Dicobalt hexacarbonyl tert-butylacetylene adsorbed on a full inhibitor layer of butanethiol (bound by BuSH → C4H9S* + ½ H2; 5.6 per nm²) on bare TiN(100) slab (1.78 nm² surface unit cell) was studied in rev-vdW-DF2//r²SCAN+rVV10 (remark: not checked against measurements; its electronic state is in doubt; the reference layer relaxed to a lower form), where its molecular adsorption energy (negative if bound) equals -0.51 eV. ZrCl4 adsorbed on a full inhibitor layer of butanethiol (bound by BuSH + OH* → C4H9S* + H2O; 3.3 per nm²), less one molecule per cell, on amorphous HfO2 with 6.7 OH per nm² (1.19 nm² cell) was studied in r²SCAN+rVV10 (remark: one patch of a glass that a learned potential made), where its shortest distance from the molecule's Cl to the surface's Hf equals 2.79 Å, its shortest distance from the molecule's Zr to the surface's O equals 2.04 Å, its height of the precursor's Zr above the undisturbed layer's top heavy atom equals -0.1 Å and its net Bader charge of the adsorbed molecule equals -0.11 e. Within transition-state theory on optB88-vdW//r²SCAN+rVV10, the reaction Mo(PhEt)2 → Mo(PhEt)* + PhEt (Mo(PhEt)2 = bis(ethylbenzene)molybdenum) on methylated a-SiO2 representing SiOCH, with surface densities of 2.8 nm⁻² for Si-CH3 and 1.4 nm⁻² for OH (surface cell area 1.45 nm², p = 10 Pa) (remark: r2SCAN+rVV10 missed its lab check on sticking probabilities; a higher saddle may lie on the way; a lower path may exist; an approximate top, which may be no true saddle; one patch of a glass that a learned potential made; the saddle covers only part of the step; the saddle may be that of another motion; the slab may have a lower form) is found to have a Arrhenius activation energy of the reaction from the adsorbed state (250 °C) of 2.24 eV, a log10 of the reverse rate constant in s⁻¹ (250 °C) of 12.8 and a log10 of the reaction probability per collision (250 °C) of -19.2. AlCl3 adsorbed on a full inhibitor layer of butanethiol (bound by BuSH → C4H9S* + ½ H2; 5.9 per nm²) on bare Mo(110) (1.54 nm² cell) was studied in transition-state theory on rev-vdW-DF2//r²SCAN+rVV10 (remark: not checked against measurements; with estimated vibrations), where its log10 of the rate constant of molecular desorption in s⁻¹ (150 °C) equals 12.4. An inhibitor layer of octylphosphonic acid (bound by OctPO3H2 → PC8H18O3* + ½ H2) on clean Ru(0001) (1.57 nm² surface unit cell) was studied in r²SCAN+rVV10 (remark: this method missed its lab check on layers' densities and losses), where its reaction energy per added molecule (from 0 to 0.6 per nm²) equals -2.76 eV. The reaction O-H* + SiH2Cl2 → O-SiH2Cl* + HCl on amorphous Al2O3 with 7.2 OH per 100 Å² of surface (surface cell area 1.11 nm², p = 10 Pa) was studied in transition-state theory on rev-vdW-DF2//r²SCAN+rVV10 (remark: this method missed its lab check on sticking probabilities; a lower path may exist; an adduct forms first, over the path's highest saddle; one patch of a glass that a learned potential made; other bonds change too; the saddle covers only part of the step; the slab has a lower form), where its log10 of the reaction probability per collision (250 °C) equals -2.7. The reaction [C4H7O2]* + HfCl4 → Cl* + [C4H7O2]HfCl3* at a full inhibitor layer of butanoic acid (bound by nPrCOOH → C4H7O2* + ½ H2; 6.1 per nm²) on bare Cu(111) (1.48 nm² cell) was studied in r²SCAN+rVV10, where its reacting Hf-O distance at the transition state equals 2.07 Å, its reacting Hf-Cl distance at the transition state equals 3.00 Å and its reacting Cl-Cu distance at the transition state equals 2.33 Å. An inhibitor layer of (dimethylamino)dimethyl(3,3,3-trifluoropropyl)silane (bound by SiMe2(C2H4CF3)(NMe2) → SiC6H13NF3* + CH3*) on clean W(110) (1.48 nm² surface unit cell) was studied in RPBE//r²SCAN+rVV10 (remark: r2SCAN+rVV10 missed its lab check on layers' densities and losses; this form may be reached only by further steps), where its saturation coverage (until sites run out or further molecules gain over 0.7 eV less than the first) equals 1.3 molecules per nm². Within HSE06-D3(BJ)//r²SCAN+rVV10, HfCl4 adsorbed on a full inhibitor layer of phenol (bound by phenol → C6H5O* + H*; 1.7 per nm²) on a-Si3N4 with 4.3 NH2/nm² and 4.3 NH/nm² (1.16 nm² surface unit cell) (remark: not checked against measurements; one patch of a glass that a learned potential made; the slab has a lower form) is found to have a molecular adsorption energy (negative if bound) of -2.23 eV. The reaction Ru(PhEt)* + H2 → RuH(PhEt)* + H* (with that H on an atom that held the fragment) on amorphous MoO3 with 4.1 OH per nm² (a model of molybdenum's native oxide), carrying the product of Ru(PhEt)(Et-chd) → Ru(PhEt)* + Et-chd (surface cell area 1.46 nm², p = 10 Pa) was studied in transition-state theory on rev-vdW-DF2//r²SCAN+rVV10 (remark: not checked against measurements; a lower path may exist; a structure isn't fully relaxed; from a constrained structure, not a true saddle; includes a rearrangement of the surface; its electronic state is in doubt; one patch of a glass that a learned potential made; the precursor's own reaction is doubtful; the product can fall back, so it assumes a further step that takes 1 s; with estimated vibrations), where its log10 of the net rate per site in s⁻¹, ignoring competing reactions (150 °C) equals -12.0, its log10 of the net rate per site in s⁻¹, ignoring competing reactions (250 °C) equals -11.7, its log10 of the net rate per site in s⁻¹, ignoring competing reactions (350 °C) equals -11.4 and its log10 of the net rate per site in s⁻¹, ignoring competing reactions (450 °C) equals -11.3. Within r²SCAN+rVV10, the reaction EtOH → OEt* + H* (by O-H scission, with the H going to the surface's N; EtOH = ethanol) on clean distorted cubic-phase TaN(100) (1.54 nm² surface unit cell) (remark: a structure isn't fully relaxed; the ideal slab's distortion is peculiar to this cell) is found to have a Bader charge of the reacting Ta atom at the transition state of 1.74 e, a Bader charge of the reacting N atom at the transition state of -1.63 e, a Bader charge of the reacting O atom at the transition state of -1.20 e and a Bader charge of the reacting H atom at the transition state of 0.55 e. Within transition-state theory on r²SCAN+rVV10, the reaction O-H* + Ru(EtCp)2 → O-Ru(EtCp)* + EtCpH (Ru(EtCp)2 = bis(ethylcyclopentadienyl)ruthenium) on hydroxylated hexagonal La2O3(0001), with 10.0 OH per nm² (1.20 nm² cell, gas at 10 Pa) (remark: this method missed its lab check on sticking probabilities; the slab has a lower form; the surface has many forms, and lower ones may exist) is found to have a log10 of the net rate per site in s⁻¹, ignoring competing reactions (150 °C) of -16.6, a log10 of the net rate per site in s⁻¹, ignoring competing reactions (250 °C) of -13.7, a log10 of the net rate per site in s⁻¹, ignoring competing reactions (350 °C) of -11.7 and a log10 of the net rate per site in s⁻¹, ignoring competing reactions (450 °C) of -10.3. Within transition-state theory on optB88-vdW//r²SCAN+rVV10, MoCl5 adsorbed on Si0.5Ge0.5(100) terminated with OH on the Si atom and H on the Ge atom of every dimer, on alternate sides of the row (1.22 nm² surface unit cell) (remark: not checked against measurements; one random arrangement of the alloy) is found to have a Arrhenius activation energy of molecular desorption (250 °C) of 1.59 eV, a log10 of the rate constant of molecular desorption in s⁻¹ (150 °C) of -1.7, a log10 of the rate constant of molecular desorption in s⁻¹ (250 °C) of 2.0, a log10 of the rate constant of molecular desorption in s⁻¹ (350 °C) of 4.4 and a log10 of the rate constant of molecular desorption in s⁻¹ (450 °C) of 6.2. Within transition-state theory on optB88-vdW//r²SCAN+rVV10, the reaction Ru(tmm)(CO)3 → RuC7H6O3* (in which the surface's O-H bond parts; Ru(tmm)(CO)3 = tricarbonyl(trimethylenemethane)ruthenium) at a full inhibitor layer of (dimethylamino)trimethylsilane (bound by SiMe3(NMe2) + H* → SiC3H9* + C2H7N; 2.8 per nm²), less one molecule per cell, on hydroxylated (0001) face of hexagonal wurtzite ZnO with OH in bridging positions at 5.6 groups per nm² (surface cell area 1.44 nm², p = 10 Pa) (remark: not checked against measurements; other bonds change too; the polar slab has an unscreened field; the product can fall back, so it assumes a further step that takes 1 s; with estimated vibrations) is found to have a log10 of the net rate per site in s⁻¹, ignoring competing reactions (150 °C) of -1.5, a log10 of the net rate per site in s⁻¹, ignoring competing reactions (250 °C) of -4.2 and a log10 of the net rate per site in s⁻¹, ignoring competing reactions (350 °C) of -5.9. Within r²SCAN+rVV10, the reaction C5H7O2* + H2 → Hacac + H* at a full inhibitor layer of acetylacetone (enol) (bound by Hacac → C5H7O2* + ½ H2; 2.4 per nm²) on bare Pt(111) (1.67 nm² cell) (remark: this method missed its lab check on layers' densities and losses) is found to have a reaction energy (from the separated reactants to the adsorbed products) of -0.49 eV, a reaction energy (from the separated reactants to the separated products) of 0.66 eV and a desorption energy of the gaseous product of 1.15 eV. Within HSE06-D3(BJ)//r²SCAN+rVV10, the reaction O-H* + Zr(NMe2)4 → O-Zr(NMe2)3* + HNMe2 (Zr(NMe2)4 = tetrakis(dimethylamido)zirconium) at a full inhibitor layer of butanethiol (bound by BuSH + OH* → C4H9S* + H2O; 3.0 per nm²) on hydroxylated m-ZrO2(-111) surface (4.5 bridging OH/nm²) (1.33 nm² surface unit cell) (remark: not checked against measurements; other bonds change too) is found to have a reaction energy (from the separated reactants to the adsorbed products) of -1.10 eV and a reaction energy (from the separated reactants to the separated products) of -1.58 eV. Within rev-vdW-DF2//r²SCAN+rVV10, HfCl4 adsorbed on a full inhibitor layer of butanethiol (bound by BuSH + NH2* → C4H9S* + NH3; 3.4 per nm²), less one molecule per cell, on Si(100)-(2×1) surface with one NH2 and one H per dimer and all NH2 groups aligned on one side of the row (1.18 nm² surface unit cell) (remark: not checked against measurements) is found to have a molecular adsorption energy (negative if bound) of -1.32 eV.